First-principles data

According to transition-state theory on rev-vdW-DF2//r²SCAN+rVV10, the reaction O-Fe(iPr-amd)* + H2O + H2O → O-Fe(OH)* + HiPr-amd + H2O (co-reactant's ligand exchange; following O-H* + Fe(iPr-amd)2 → O-Fe(iPr-amd)* + HiPr-amd; the grafted Fe is bonded to one O and one OH of the surface; iPr-amd = N,N'-diisopropylacetamidinato) on α-cristobalite SiO2(101) with 4.9 single silanols per nm² (1.63 nm² cell) (remark: r2SCAN+rVV10 missed its lab check on barriers; the products lie above the transition state) has a log10[k(100 °C)/s⁻¹], starting from the adsorbed state of 11.6, a log10[k(200 °C)/s⁻¹], starting from the adsorbed state of 11.6, a log10[k(300 °C)/s⁻¹], starting from the adsorbed state of 11.6 and a log10[k(400 °C)/s⁻¹], starting from the adsorbed state of 11.7.